MgGa₂Al₂ [I4/mmm, No. 139] | MACE-MPA-0 (machine-learned potential) | formation energy -0.04 eV/atom
BaHN [Pnma, No. 62] | SCAN+rVV10 | formation energy -0.80 eV/atom; vs measured: BaHN (Fm-3m): formation enthalpy = -53.8 kcal/mol (298 K)
Ta₂WB₆ [R3̄m, No. 166] | r2SCAN+rVV10 | formation energy -0.48 eV/atom
PtSi₂ [Pnnm, No. 58] | DFT (PBEsol) | formation energy -0.50 eV/atom